* Rb2KAlF6 (P-3m1): HSE lowest zone-centre optic mode frequency (negative when imaginary) -36.89 cm^-1
* rhombohedral potassium sodium bismuth bromide KNa2BiBr6 (R3), -0.8% biaxial strain in the (0001) plane: HSE lowest zone-centre optic mode frequency (negative when imaginary) 42.56 cm^-1
* monoclinic Cs2Al2As2S (C2/m), on the lattice of Cs2Al2P2S: r²SCAN lowest zone-centre optic mode frequency (negative when imaginary) 55.25 cm^-1, orientationally averaged electronic relative permittivity εr,∞ 5.646, directionally averaged long-wavelength refractive index 2.376
* monoclinic potassium sodium tin oxide K2Na2SnO4 (C2/m), on the lattice of K2Na2PbO4: HSE lowest zone-centre optic mode frequency (negative when imaginary) 71.43 cm^-1